Calculated properties

With CHGNet 0.3.0 (machine-learned potential), we obtain for NbGaBa2O6 (Fm-3m) (biaxially strained by +3% in the (111) plane) a cell volume per atom of 14 Å³/atom. With HISS, we obtain for PtLa2Ge3 (Imm2) a computed band-gap energy of 0.0 eV. With PBEsol+DMFT, we obtain for L12 Pd3Ti (biaxially strained by +2% in the (001) plane) a largest long-lived d-shell local moment in the paramagnetic state of 0.203 Bohr magnetons, a largest instantaneous d-shell magnetic moment of 1.603 Bohr magnetons and a mass enhancement factor of 1.234. When GaInZn4O7 (P63/mmc) is measured, a = 3.284, c = 32.89 Å ((1,4)-type). With r²SCAN, we obtain for GaInZn4O7 (P6_3/mmc) a unit-cell edge length a of 3.279 Å, a c lattice constant of 32.84 Å, a ρ of 6.061 g/cc, a mean nearest-neighbour (NN) spacing of 1.970 Å, a shortest Zn–neighbor distance in the first coordination shell of 1.957 Å and a maximum first-shell Zn–neighbour separation r_max of 1.990 Å. With PBEsol, we obtain for Mg2Li2SbAs (P4mm) (remark: doubtful) a relative permittivity εr (electronic contribution, averaged over directions) of 10.03 and a polarization-averaged long-wavelength refractive index of 3.167. Calculations on Ga6AsP2Sb3 (C2/m) with HSE06 yield an E_f of 0.0 eV atom⁻¹. Calculations on NbScSr2O6 (Fm-3m) with r²SCAN (remark: doubtful) yield a direction-averaged hole mass mh (harmonic mean) of 1.305 m_0. With WC, we obtain for KIF2 (P6_3/mmc) (biaxially strained by -1.5% in the (10-10) plane) a cell volume per atom of 25 Å³/atom.